Computed values

When PdBrCl (Cc) is calculated with rev-vdW-DF2, the orientationally averaged effective hole mass (harmonic average) is 1.808 mₑ. When Sc4Al3N7 (R-3m) is calculated with PBEsol, the orientationally averaged effective hole mass (harmonic average) is 0.455 mₑ. We ran PBEsol on InAlPAs (Pmm2) (+1.8% shear strain between [100] and [010]) and found that its orientationally averaged effective hole mass (harmonic average) is 0.185 mₑ, its elastic strain energy is 0.608 meV/atom and its shearing stress (τ) is 0.447 GPa. We ran mBJ on Hg3S2Se (P3m1) (remark: doubtful: the gap is so narrow that the bands may be inverted) and found that its orientationally averaged effective hole mass (harmonic average) is 0.121 mₑ. When Mg4TiSiO8 (F-43m) is calculated with PBEsol+U, the orientationally averaged effective hole mass (harmonic average) is 2.175 mₑ. We ran PBE on Pb3Ti2SnO9 (Pm) (remark: doubtful) and found that its orientationally averaged effective hole mass (harmonic average) is 0.697 mₑ. We ran PBEsol on silicon(IV) oxide (C2/c) (-0.75% uniaxial strain parallel to [100]) (remark: doubtful) and found that its orientationally averaged effective hole mass (harmonic average) is 2.465 mₑ. When ordered InTe0.25Se0.25S0.5 (P3m1) is calculated with PBE+D3 (remark: doubtful: the gap is so narrow that the bands may be inverted), the orientationally averaged effective hole mass (harmonic average) is 0.180 mₑ. We ran PBE+U on vanadium difluoride (P4_2/mnm) and found that its orientationally averaged effective hole mass (harmonic average) is 3.101 mₑ and its largest local spin magnetic moment μ_spin is 2.790 μB. We ran PBE on VCoSi (F-43m) (under biaxial strain of -2% in the (001) plane) and found that its orientationally averaged effective hole mass (harmonic average) is 0.660 mₑ, its elastic strain energy is 11.93 meV/atom and its average in-plane normal stress (+ tensile, − compressive) is -7.322 GPa. When Sc2InN3 (Immm) is calculated with PBE (remark: doubtful), the orientationally averaged effective hole mass (harmonic average) is 0.588 mₑ. We ran LDA on AgCu3O2 (Cmce) (under biaxial strain of +2% in the (001) plane) and found that its orientationally averaged effective hole mass (harmonic average) is 0.284 mₑ and its elastic strain energy is 1.364 meV/atom. We ran PBE on Y2GaN3 (I4/mmm) and found that its orientationally averaged effective hole mass (harmonic average) is 0.358 mₑ. We ran PBE on CuGaW2O8 (P2) (under biaxial strain of +0.5% in the (010) plane) (remark: doubtful) and found that its orientationally averaged effective hole mass (harmonic average) is 3.371 mₑ. When alpha-beryllium dichloride is calculated with PBE+D3(BJ), the orientationally averaged effective hole mass (harmonic average) is 3.046 mₑ. We ran PBE on CdMnTe2 (Cm) (remark: doubtful) and found that its orientationally averaged effective hole mass (harmonic average) is 0.314 mₑ. We ran PBE on lanthanum scandium oxide (P3m1) and found that its orientationally averaged effective hole mass (harmonic average) is 1.903 mₑ. We ran PBE on ScGe2SbTe5 (P3m1) and found that its orientationally averaged effective hole mass (harmonic average) is 0.117 mₑ. When HfSnGeSi3N8 (Pm) (at p = 4.5 GPa) is calculated with PBE (remark: doubtful), the orientationally averaged effective hole mass (harmonic average) is 1.505 mₑ. We ran LDA on PbZrO2Se (P4/mmm) (at p = 5 GPa) and found that its orientationally averaged effective hole mass (harmonic average) is 0.138 mₑ. When La2LuAlO6 (P-6m2) is calculated with PBE, the orientationally averaged effective hole mass (harmonic average) is 2.241 mₑ. We ran r2SCAN on RbScO2 (P6_3/mmc) (under biaxial strain of -3% in the (0001) plane) and found that its orientationally averaged effective hole mass (harmonic average) is 1.268 mₑ, its elastic strain energy is 24.74 meV/atom and its average in-plane normal stress (+ tensile, − compressive) is -9.543 GPa. We ran LDA on Sn2F3I (Cmcm) (+1% uniaxial strain parallel to [100]) and found that its orientationally averaged effective hole mass (harmonic average) is 0.569 mₑ, its elastic strain energy is 0.520 meV/atom and its σ (uniaxial, tension positive) is 0.805 GPa. When a two-dimensional crystal of PbSnI6 (+4.8% equibiaxial in-plane strain) is calculated with GLLB-SC, the orientationally averaged effective hole mass (harmonic average) is 1.950 mₑ. When Ga4ScAlN6 (Cm) is calculated with r2SCAN (remark: doubtful), the orientationally averaged effective hole mass (harmonic average) is 0.584 mₑ. We ran WC on NaAuBr2 (R-3m) (at 1 GPa) (remark: doubtful) and found that its orientationally averaged effective hole mass (harmonic average) is 0.936 mₑ. Experimentally, InSe (γ, R3m) has a hole mass of 0.17 m_e (along c, photoluminescence). We ran PBEsol+D3 on β-indium(II) selenide and found that its orientationally averaged effective hole mass (harmonic average) is 0.095 mₑ, its arithmetic mean of the Voigt and Reuss shear moduli is 15.41 GPa, its E_Hill is 39.93 GPa, its elastic tensor component C11 is 66.14 GPa and its elastic tensor component C12 is 24.40 GPa. When KNa2SbI6 (P4/m) is calculated with PBE, the orientationally averaged effective hole mass (harmonic average) is 1.073 mₑ. When BiAlO3 (R3m) is calculated with LDA (VWN), the orientationally averaged effective hole mass (harmonic average) is 1.391 mₑ. When dipotassium fluorophosphate (Pnma) (+1.2% uniaxial strain parallel to [100]) is calculated with PBEsol (remark: doubtful), the orientationally averaged effective hole mass (harmonic average) is 3.610 mₑ. We ran r2SCAN+SOC on tetragonal plumbous oxide and found that its orientationally averaged effective hole mass (harmonic average) is 2.759 mₑ. When cubic zirconium(IV) oxide (Fm-3m) (at p = 2.5 GPa) is calculated with WC, the orientationally averaged effective hole mass (harmonic average) is 0.699 mₑ.